First-principles data

Q: What does N12 give for silicon at the germanium position in Fe6BGe2 (P-62m) (1 out of 6)?
A: The electronic DOS in a window of about ±0.4 eV centered on the Fermi energy is 0.782 states/eV per atom, the spin polarization around the Fermi energy is -48.55 %, the total magnetization of the cell is 36.46 μ_B and the maximum atom-resolved spin moment is 2.172 μ_B.

Q: What does PBEsol give for chromium at the tungsten position in TaWV2C4 (P2/m) (1 out of 4) (remark: doubtful)?
A: The total magnetization of the cell is 0.963 μ_B.

Q: What does SCAN+rVV10 give for a thin film exposing the (010) face of Zr3Pt3ZnAl2 (film thickness ca. 12 Å, Miller–Bravais indices {10-10} in the hexagonal parent, Pd substitution at the outermost Pt positions)?
A: The electronic DOS in a window of about ±0.2 eV centered on the Fermi energy is 0.649 states/eV per atom.

Task: estimate the HSE06 result for the neutral molybdenum vacancy (6-fold site) in ZrMoN2 (P31m) (36 atoms per supercell).
Answer: computed energy gap between occupied and unoccupied states 0.000 eV

Task: estimate the r²SCAN result for a (100) film of RuRh8 (about 8 Å thick ({110} on the underlying cubic axes)).
Answer: electronic DOS in a window of about ±0.2 eV centered on the Fermi energy 1.327 states/eV per atom

Q: What does GAM give for zirconium at the titanium position in TiMoGe4 (C2/m) (1 out of 6)?
A: The electronic DOS in a window of about ±0.4 eV centered on the Fermi energy is 0.370 states/eV per atom.

Q: What does r2SCAN+SOC give for Ti6Ru5Ir (Immm) (remark: doubtful: it includes the strain energy of another functional's geometry)?
A: The ΔH_f is -0.87 eV atom⁻¹.

Q: What does r2SCAN+D3(BJ)+SOC give for tantalum at the titanium position (11-fold site) in Ti2As (P31m) (1 out of 18) (remark: doubtful: it includes the strain energy of another functional's geometry)?
A: The substitution energy E_sub is 0.89 eV.

Task: estimate the r²SCAN result for a neutral scandium self-interstitial in Ca2ScPt7P3 (I-4m2) (26 atoms per supercell).
Answer: maximum atomic displacement in the host lattice 0.226 Å

Task: estimate the r²SCAN result for the (10-11) facet of Pd2CuSn4 (R-3m) (t_film = 11.0 Å).
Answer: γ_surf 0.70 J m⁻²

Q: What does r2SCAN+SOC give for V substituting for Ta in Ta2PdS6 (C2/m) (25% V)?
A: The electronic DOS in a window of about ±0.4 eV centered on the Fermi energy is 0.142 states/eV per atom.

Q: What does r²SCAN give for neutral indium on the magnesium site (next to 2 In and 10 Mg) in Mg7In (C2/m) (32-atom cell, Mg-rich growth conditions)?
A: The formation energy is 0.13 eV.

Task: estimate the r²SCAN result for HfIr4Al3 (P4/mmm).
Answer: lattice parameter a 4.179 Å and c 6.645 Å

Q: What does r²SCAN give for phosphorus at the nitrogen position (site 1 of 4) in Hf3N2O3 (Cm) (1 out of 8) (remark: doubtful: two programs disagree under PBEsol)?
A: The substitution energy E_sub is 4.23 eV.

Q: What does r2SCAN+D3(BJ) give for ordered In0.5Ga0.5S (C2/m)?
A: The crystallographic density D_x is 4.322 g/cm3, the ⟨d_NN⟩ is 2.368 Å, the lattice parameter a is 16.12 Å, the cell parameter along the b axis is 3.706 Å, the c is 6.459 Å and the β (conventional cell) is 97.80 °.

Q: What does r²SCAN give for the (100) facet of Ru3CoAl4 (I4/mmm) (t_film = 10.4 Å)?
A: The γ_surf is 2.49 J m⁻².

Task: estimate the SevenNet-l3i5 (machine-learned potential) result for the (110) facet of MnIr4 (I4/m) (t_film = 12.7 Å) (remark: not the ground state).
Answer: γ_surf 2.81 J m⁻²

Task: estimate the PBEsol result for germanium at the arsenic position (next to 3 Al and 1 In) in In4Al3As7 (Imm2) (1 out of 14).
Answer: substitution energy E_sub 1.48 eV

Q: What does PBEsol give for the (10-10) surface of NaIrS2 (P-3m1) (15.7 Å film)?
A: The γ_surf is 0.91 J m⁻².

Q: What does PBEsol give for InGaNAs (R3m)?
A: The volume is 18.9 Å³ per atom.

Task: estimate the r²SCAN result for the neutral magnesium vacancy in spinel magnesium indium selenide (28 atoms per supercell).
Answer: computed maximum gap around the Fermi energy 1.549 eV and computed energy gap between occupied and unoccupied states 0.000 eV

Task: estimate the WC result for the (100) facet of TiIr2Ga (I4/mmm) (t_film = 4.1 Å).
Answer: WF 4.27 eV

Task: estimate the Hartree-Fock result for LuScCl4Br2 (C2) (remark: doubtful: it includes the strain energy of another functional's geometry).
Answer: excess enthalpy over a mechanical mixture of C2/m ScCl2Br and C2/m LuCl2Br 0.554 meV/atom

Q: What does r²SCAN give for iodine at the tellurium position (site 1 of 3) in Cd7S3SeTe3 (Cm) (1 out of 9)?
A: The lattice parameter a is 7.612 Å, the cell parameter along the b axis is 4.393 Å, the c is 25.40 Å, the ⟨d⟩ from the doped site to its 4 NNs is 3.050 Å and the ΔV_atom/V_atom is 1.031 %.

Task: estimate the PBEsol result for cobalt at the magnesium position in wurtzite-derived Mg2PN3 (1 out of 12).
Answer: substitution energy E_sub 3.40 eV

Q: What does r2SCAN+rVV10 give for the (110) facet of zinc blende cadmium(II) selenide (t_film = 10.8 Å)?
A: The ionization energy is 5.96 eV.
In the lab, CdSe (phase not stated) shows an ionisation energy of 6.62 eV (single crystal, (110) face, 1x1 surface).

Task: estimate the HSE06 result for a neutral Sc-on-Pd antisite (site 3 of 4) in ScPd9Ag2 (P4/mmm) (24-atom cell, from the pure elements) (remark: doubtful: it includes the strain energy of another functional's geometry).
Answer: formation energy -3.23 eV

Task: estimate the PBEsol result for Ni substituting for Co (site 2 of 2) in MnFeCo2 (I-4m2) (6.25% Ni) (remark: doubtful).
Answer: electronic DOS in a window of about ±0.4 eV centered on the Fermi energy 1.186 states/eV per atom, spin polarization around the Fermi energy -22.81 %, total magnetization of the cell 11.39 μ_B and maximum atom-resolved spin moment 2.305 μ_B

Q: What does r²SCAN give for a neutral Al vacancy (site 1 of 6) in Al6P3As2Sb (Cm) (36-atom cell)?
A: The mean outward relaxation of the nearest neighbours around the defect is -0.477 Å and the maximum atomic displacement in the host lattice is 2.018 Å.

Q: What does HSE06 give for Ti2Co3Al3 (P4mm)?
A: The electronic DOS in a window of about ±0.4 eV centered on the Fermi energy is 0.396 states/eV per atom.

Q: What does HSE06 give for a thin film exposing the (100) face of Pd7Cu5 (film thickness ca. 7 Å, Miller–Bravais indices {10-10} in the hexagonal parent, Zn substitution at the outermost Cu positions)?
A: The electronic DOS in a window of about ±0.2 eV centered on the Fermi energy is 0.353 states/eV per atom.

Task: estimate the r2SCAN+D3(BJ)-ATM result for cadmium at the zinc position in ZnInPS (R3m) (1 out of 7).
Answer: computed maximum gap around the Fermi energy 1.272 eV and computed energy gap between occupied and unoccupied states 1.272 eV